monoclinic hafnium oxide, Rh incorporated on the Hf sublattice, charge +2, spin 3/2, about C1 symmetry, nucleus: O with 1 Rh at 1.90 Å and 2 Hf at 2.11 to 2.17 Å, 1.9 Å from the atom with the most spin / HSE06 (remark: a lower, rearranged state exists) / isotropic ¹⁷O HFCC -4.54 MHz / ¹⁷O anisotropic HFCC A_aniso (A∥ = A_iso + 2A_aniso) -8.67 MHz / nuclear quadrupole coupling constant of ¹⁷O -6.31 MHz / quadrupole asymmetry parameter 0.40 / local spin population from Voronoi analysis 0.142 electrons / spin-up minus spin-down s occupation in the atom's PAW sphere 0.003 electrons
theta-alumina, defect pair of Hf incorporated on the Al sublattice and a vacancy on the Al sublattice, charge 0, spin 1, on the Al site with 4 O at a mean 1.77 Å and the Al site with 4 O at a mean 1.77 Å, about Cs symmetry, nucleus: O with 2 Al at 1.79 to 1.89 Å, with the most spin, mean of 2 alike / PBEsol on HSE06 geometries (remark: the ground state is unsure) / isotropic ¹⁷O HFCC -15.2 MHz / ¹⁷O anisotropic HFCC A_aniso (A∥ = A_iso + 2A_aniso) -48.6 MHz / nuclear quadrupole coupling constant of ¹⁷O -10.2 MHz / local spin population from Voronoi analysis 0.646 electrons
monoclinic ZrO2 (P21/c), Pd on Zr's site, charge -1, spin 1/2, about C1 symmetry, nucleus: O with 1 Pd at 2.14 Å and 3 Zr at 2.16 to 2.27 Å, 2.14 Å from the atom with the most spin / PBEsol on HSE06 geometries / isotropic ¹⁷O HFCC -9.07 MHz / ¹⁷O anisotropic HFCC A_aniso (A∥ = A_iso + 2A_aniso) -3.60 MHz / nuclear quadrupole coupling constant of ¹⁷O -3.65 MHz / local spin population from Voronoi analysis 0.020 electrons